Calculated properties

Formula  Space group  Case  Theory  Remark  Result
Sc6Ru3Ir2  Immm  -  HSE06 hybrid DFT  -  electronic DOS in a window of about ±0.4 eV centered on the Fermi energy 0.432 states/eV per atom
Sr2In2Bi  Cmmm  -  MACE-MPA-0 (machine-learned potential)  doubtful: it relaxed to a cell whose proportions differ from the given one's by over 8%  wavenumber of the lowest-lying optical phonon at the Brillouin zone centre (negative if imaginary) 30.20 cm⁻¹
intermetallic Nb₂Co₃Al  P4/mmm, tetragonal  +4.5% equibiaxial strain in (110), other strain components zero  DFT-LDA  -  electronic DOS in a window of about ±0.2 eV centered on the Fermi energy 0.998 states/eV per atom
zircon-type gadolinium vanadate  -  [110] axis strained by +1.5%, remaining dimensions unchanged  MACE-MPA-0 (machine-learned potential)  -  E_strained − E_unstrained 1.366 meV per atom; uniaxial stress (tension positive) 2.005 GPa
hexagonal gadolinium oxysulfide  -  +2.25% equibiaxial strain in (112̄0), other strain components zero  GGA-PBEsol  -  total magnetic moment per atom 2.8 μB per atom
intermetallic Ta₃Cu₅  P4/mmm, tetragonal  (001)-plane biaxial strain: +1.6%  MACE-MPA-0 (machine-learned potential)  -  cell volume per atom 14 Å^3/atom
Nb₃HfO₈ (niobium hafnium oxide)  Pmmm, orthorhombic  uniaxial strain ε = -1% along [100]  GGA-PBEsol  -  electronic DOS in a window of about ±0.4 eV centered on the Fermi energy 0.433 states/eV per atom; E_strained − E_unstrained 0.859 meV per atom; uniaxial stress (tension positive) -2.544 GPa
CaF2-type nickel disilicide  -  -  GGA-PBEsol  -  electronic DOS in a window of about ±0.2 eV centered on the Fermi energy 0.299 states/eV per atom; ⟨vF⟩ 6.641 10⁵ m/s
MgB₂GeO₆  R3̄, rhombohedral  external pressure of 8 GPa  r2SCAN+rVV10  -  median energy of optical transitions 13.33 eV
LaLuO3  P3m1  -0.75% uniaxial strain along [11-20]  GGA-PBEsol  -  wavenumber of the lowest-lying optical phonon at the Brillouin zone centre (negative if imaginary) 99.04 cm⁻¹; ε∞ (isotropic average) 4.778; direction-averaged n(0) 2.186
MgPbSnS₃ (magnesium lead tin sulfide)  P3m1, trigonal  -  MACE-MPA-0 (machine-learned potential)  -  B0 56 GPa
intermetallic Ru₂NiCuAl₂  P4mm, tetragonal  external pressure of 20 GPa  LAK  -  electronic DOS in a window of about ±0.4 eV centered on the Fermi energy 0.739 states/eV per atom